First-principles data

According to DFT (LDA), In2Al2Mo2Sc (space group Imm2, #44) has an E_f of -0.16 eV/atom.
According to AM05, YSi3 (space group I4/mmm, #139) has a density of states within about 0.4 eV of the Fermi energy of 0.367 states/eV per atom.
According to DFT-r2SCAN, a neutral Zn vacancy (site 1 of 2) in a sheet of Zn2In2S5 (36-atom cell) (remark: doubtful: the cell, or its vacuum, may be too small for this result) has a z_max − z_min of the atomic positions of 13.00 Å, a mean outward relaxation of the nearest neighbours around the defect of 0.337 Å and a largest displacement of a host atom of 1.057 Å.
At the WC level, the Co3Fe5 (100) surface (space group I4/mmm, #139) (5.9-Å-thick slab) shows a magnetic moment per atom of 2.37 Bohr magnetons per atom.
At the DFT-HSE06 level, the (101) surface of Ag9Cu (space group P4/m) (10.1 Å film) (remark: doubtful: the cell, or its vacuum, may be too small for this result) shows an E_vac − E_F of 3.94 eV.
At the DFT-HSE06 level, Ba3W2O9 (space group R-3c) shows a calculated max. energy gap near E_F of 5.022 eV and a calculated HOMO-LUMO gap of 5.022 eV.
According to SOGGA, a neutral vacant iridium site in Ir2RuNb (space group P4/mmm, #123) (32-atom host supercell, chemical potentials taken from the elemental phases) (remark: doubtful: it includes the strain energy of another functional's geometry) has an E_f of 3.99 eV.
At the DFT-PBEsol level, GaRh2V (space group I4/mmm, #139) shows a longitudinal acoustic velocity (polycrystalline average) of 5.856 km/s, a transverse acoustic velocity v_T in polycrystalline form of 2.851 km/s and an elastic Debye temperature θ_D of 402.1 K.
At the rVV10 level, a 2D form of Sb6SeTe8 (space group C2/m, #12) (thickness of 2 layers) shows a calculated minimum vertical band gap of 0.434 eV.
At the DFT-PBEsol level, AlGaInP3 (space group Cc, #9) shows a calculated minimum vertical band gap of 1.686 eV.
According to DFT-r2SCAN, a neutral vacant carbon site (site 2 of 2) in NbTaC2 (space group R3m, #160) (28-atom supercell) has a density of states within about 0.4 eV of the Fermi energy of 0.251 states/eV per atom.
At the DFT-PBEsol level, a neutral K vacancy (next to 2 F and 4 H) in K4H3F (space group Pm-3m) (32-atom cell, from the pure elements) shows an E_f of 3.21 eV.
According to HISS, the (110) surface of Ag4Sn (space group I4/m) (13.8 Å film) (remark: doubtful: it includes the strain energy of another functional's geometry) has a specific surface energy of 0.89 J m⁻².
At the DFT-HSE06 level, the neutral oxygen interstitial in HfCo2CSi (space group Cmcm, #63) (30-atom supercell) shows a density of states within about 0.4 eV of the Fermi energy of 0.470 states/eV per atom.
At the DFT-PBEsol level, Cu2O3 (space group Fdd2, #43) shows a lowest ω_opt(Γ) (< 0 if imaginary) of 144.8 cm-1.
According to DFT-r2SCAN, RuMoHf2 (space group P4/mmm, #123) has an atomic volume of 17.5 Å^3/atom.
According to PBEsol+DMFT, CsKMnCl4Br2 (space group I-4m2) has a largest persistent d-electron local moment in the paramagnet of 3.261 Bohr magnetons and a maximum instantaneous local moment of a d shell of 3.472 Bohr magnetons.
According to HSEsol, the Ni2CoMo2Si4 (10-10) surface (space group P-3m1, #164) (6.5-Å-thick slab) (remark: doubtful: it includes the strain energy of another functional's geometry) has a specific surface energy of 2.14 J m⁻².
According to r2SCAN+rVV10, neutral antisite selenium on the lead sublattice (site 2 of 2) in Pb3SSe2 (space group C2/c, #15) (36-atom host supercell, chemical potentials taken from the elemental phases) has an E_f of 2.50 eV.
According to PBEsol+DMFT, the (100) surface of Co2Pt3Ni4 (space group C2/m) (10.4 Å film) has a calculated electronic band gap of 0.00 eV.
According to DFT-HSE06, SnCa2Sb2 (space group C2/m, #12) has a calculated electronic band gap of 0.00 eV.
According to r2SCAN+rVV10, an aluminum-for-zinc substitution (site 3 of 6) in Zn6SeTe5 (space group Cm, #8) (1 of 18 replaced) has a calculated max. energy gap near E_F of 1.439 eV and a calculated HOMO-LUMO gap of 0.000 eV.
According to DFT-HSE06, Mg4CdHgSe6 (space group P1) has an effective mass of electrons of 0.19 m_e.
According to r2SCAN+rVV10, the (11-20) surface of Pd2AgCuIn (space group R3m) (8.7 Å film) (remark: doubtful: the cells may differ in a second way, such as a distortion that only some of them made, so their differences needn't come from the stated change) has a density of states within about 0.2 eV of the Fermi energy of 0.408 states/eV per atom.
According to DFT-HSE06, a neutral vacant indium site (site 1 of 3) in GaIn2P3 (space group Pmm2, #25) (24-atom supercell) (remark: doubtful: the moment doesn't fit the electron count, so bands are partly filled on this k-mesh) has a calculated max. energy gap near E_F of 0.708 eV, a calculated HOMO-LUMO gap of 0.000 eV, a total spin magnetic moment of the cell of 1.5 Bohr magnetons and a max. atomic spin moment m_s of 0.232 Bohr magnetons.
According to DFT-HSE06, the BiPd4Pt4 (100) surface (space group I4/mmm, #139) (16.9-Å-thick slab) has a calculated electronic band gap of 0.00 eV.
According to DFT-PBEsol, Hf2ZrNi2Pd2As4 (space group Fmm2) has a maximum phonon frequency at Γ (simulation cell) of 256.4 cm-1 and a mixing enthalpy with respect to I-42m Hf2ZrNi4As4 and I-42m Hf2ZrPd4As4 of 9.154 meV atom⁻¹.
At the r2SCAN+rVV10 level, Zr2O (space group P-3m1, #164) shows an atomic volume of 16.0 Å^3/atom.
At the mBEEF level, Pd3CoV12 (space group Fm-3, #202) (remark: doubtful: it includes the strain energy of another functional's geometry) shows an E_f of -0.21 eV/atom.
At the SCAN+rVV10 level, Bi substituting for Te (site 4 of 4) in HfSnS2Te2 (space group P3m1) (1 in 12) (remark: doubtful: it includes the strain energy of another functional's geometry) shows a ΔE_sub of 1.54 eV.
At the DFT-PBEsol level, NiBa2B2O6 (space group C2/m, #12) (remark: without LO-TO splitting) shows an ω_max(Γ) of 1177 cm-1.
At the MS-B86bl level, TlNa4I5 (space group Immm, #71) (remark: doubtful: it includes the strain energy of another functional's geometry) shows an E_f of -1.18 eV/atom.